First-principles data

With DFT (LDA), we obtain for La2ScAlO6 (R-3) a V/N of 11.6 Å³/atom.